Simulation summary

compound & case & functional & remark & result \\
\hline
amorphous phase of In-Ga-Zn-O with 1:1:4 cation stoichiometry & O atom (bonded to 1 Ga and 3 Zn; to 1 Ga and 2 Zn without the defect; 3.45 Å from the defect) at interstitial H (charge -1; as a hydroxyl; nearest metals In at 2.4 Å, Zn at 2.5 Å, In at 2.6 Å, Zn at 2.6 Å and Ga at 3.5 Å) & r2SCAN & such values missed their lab check; a learned potential made the glass; it may ionize in a larger cell; metals trap two of the electrons, and in HSE06 such forms are almost never as stable as charge +1 & nuclear quadrupole coupling constant C_Q of ¹⁷O -2.44 MHz; quadrupolar asymmetry parameter η$_{Q}$ 0.67 \\
O3 adsorbed on bare Al(111) & coverage 0.91 per nm², reacted: split into 3 × O (on Al), 2 O-O bonds opened & vdW-DF2 & the same calculation in r2SCAN+rVV10 missed its lab check; other products may be lower & adsorption energy of the reacted state relative to the gas-phase molecule (negative if exothermic) -16.22 eV \\